First-principles data

ordered CdBr1.5Cl0.5 (space group Fmm2, No. 42) by RPBE+D3 (remark: doubtful: it includes the strain energy of another functional's geometry) => energy of mixing from CdCl2 and CdBr2 in the P-4m2 structure 2.758 meV/atom